formula, system, method, remark, result
CH3NH(ads) → CH3N(ads) + H(ads) on the Pt(111) surface, -, r²SCAN+rVV10//rev-vdW-DF2, not checked against measurements, reaction energy with each species adsorbed separately -0.43 eV
"Langmuir–Hinshelwood step WOF4* + Si* → WOF3* + SiF* on Si-precovered (14.5 Si per nm²), Si-terminated tetragonal WSi2(112)", surface cell area 1.24 nm², optB88-vdW//rev-vdW-DF2, "the same calculation in rev-vdW-DF2 missed its lab check on clean surfaces' barriers; the surface itself rearranges; the layer rearranges into a higher form than its reference, and a lower one may exist; the search may have missed a lower arrangement of the layer; the clean surface was searched harder than the layer; it binds differently on the clean surface", "change in apparent activation energy relative to the clean surface, both measured from the gas phase 0.45 eV"
"CH3CH(CH3)OH(ads) → CH3CH(CH2)OH(ads) + H(ads) on Ru(0001) with 1.3 nm⁻² of preadsorbed 2,3-dimethylbutadiene", "1.59 nm² cell, dmbd: 2,3-dimethylbutadiene", optB88-vdW//rev-vdW-DF2, the same calculation in rev-vdW-DF2 missed its lab check on clean surfaces' barriers; the clean surface's cell may differ in width, "change in apparent activation energy relative to the clean surface, both measured from the gas phase 0.22 eV"
polar orthorhombic ZrO2 (space group 29) with cation-site Sr at 6.25% and compensating O vacancies on 3.12% of the O sublattice, "(001) film, 0% biaxial strain, Zr30Sr2O62 SQS cell, homogeneous polarization switching via Pbcm with O crossing the cation planes", DFT-PBEsol, the same calculation in r2SCAN+rVV10 missed its lab check; real films switch at far lower fields, forward intrinsic coercive field (maximum-slope estimate from the switching path) 15.6 MV/cm; backward intrinsic coercive field (maximum-slope estimate from the switching path) 15.7 MV/cm
reaction AlH2(iPr-amd)* → AlH(iPr-amd)* + H* on Al-terminated NiAl(100), "iPr-amd: N,N'-diisopropylacetamidinate", optB88-vdW//rev-vdW-DF2, this method puts whole depositions too far uphill, reaction energy with each species adsorbed separately -0.21 eV
amorphous oxide with a metal composition of In:Ga:Zn = 1:3:6, "O atom (bonded to 3 Zn; 2.97 Å from the defect) at an O vacancy with one H 4.0 Å away (charge -1; as H on metal; the missing O was bonded to 2 Ga and 2 Zn; the metals nearest to the vacant site are Ga at 1.3 Å, Zn at 1.8 Å, Zn at 2.0 Å, Zn at 3.1 Å and Ga at 3.6 Å)", LAK on r²SCAN geometries, "such values missed their lab check; a learned potential made the glass; metals trap two of the electrons, and in HSE06 such forms are almost never as stable as charge +1; includes a lasting rearrangement of the glass", nuclear quadrupole coupling constant C_Q of ¹⁷O 3.93 MHz
Y in place of Hf paired with a vacancy of O at the 180° domain wall on (100) in polar orthorhombic (Pca21) HfO2, "with the tetragonal pattern reversed and the polar layers in register, charge +1, defect at (0, 0, 0) and (-0.25, -0.25, -0.25) of the non-polar parent's cell, 3-fold O site, one defect per 51 Å² of wall", r²SCAN+rVV10, "not checked against measurements; the defect changes its form as the wall passes; uncorrected for its images' field, which can attract the wall", unsigned energy difference of the defect between the two domains 0.787 eV
"H-covered Si(001)-2×1, strained by −3.0% in its plane", "neutral Bi atom on Si's site, 2.22 nm² cell", HSE06-D3(BJ)//r²SCAN+rVV10, "r2SCAN+rVV10 missed its lab check; a state is metallic, and so sensitive to the k-mesh; its electronic state is in doubt", "segregation energy L9 → L2, negative if segregation is favoured -0.11 eV; layer-9-to-layer-3 segregation energy at a between-row site, negative for favourable segregation -0.02 eV; third-layer under-dimer-row segregation energy relative to the ninth layer, negative if favourable 0.12 eV; energy to move the atom from the ninth to the fourth atomic layer in the trough between dimer rows, negative if favourable -0.11 eV; E_seg(9→4, under a dimer row), negative if favourable 0.20 eV; segregation energy from the ninth atomic layer to the sixth atomic layer, negative if favorable 0.01 eV"
"second transition state (TS2) of Si–Si bond oxidation by the HO2⁻ anion in water, Si(SiH3)F2–SiH3 cluster model of Si", "2 further explicit waters, etchant at 1 mol/L, multistep oxidation; at this point: Si-O forms, Si-Si breaks, O-O breaks and H transfer", ωB97M-V/SMD//B3LYP-D4, -, Si-Si WBO (bond to leaving group) 0.68; IAO charge on the central Si atom 1.30 e; IAO partial charge of the leaving silicon atom 0.27 e
an antiparallel bilayer of H-WTe2 on SnS2 in AbC AcA stacking, "sites lettered from the bottom, anions in capitals, strained to a common lattice", optB86b-vdW, "not checked against measurements; rough, as the gap is nearly or fully closed", valence-band maximum (VBM) vs. vacuum above the slab -4.965 eV; conduction band minimum relative to the top vacuum level -4.874 eV
cubic scandium oxide, "Au-for-Sc substitution (AuSc), at the 24d position, 6 × O at ⟨d⟩ = 2.12 Å", DD-RSH-CAM, the carriers may be the host's own; a charge may not be stable, highest stable charge q 2 e
a-InGaO (In:Ga = 1:5), "O atom (bonded to 3 Ga at 1.84 to 1.88 Å) (the lower in coupling of 2 such), melt-quench model no. 6, without defects", DFT-r2SCAN, such values missed their lab check; a learned potential made the glass, nuclear quadrupole coupling constant C_Q of ¹⁷O 5.43 MHz; asymmetry parameter of the nuclear quadrupole interaction 0.59